[r2SCAN+rVV10] AlMe3 adsorbed on fluorinated α-Al2O3(0001), with 15.3 bridging F per nm², not dissociated, surface concentration 0.73E14 cm-2: shortest adsorbate-surface Al(ads)···F(surf) contact (non-bonded) = 2.79 Å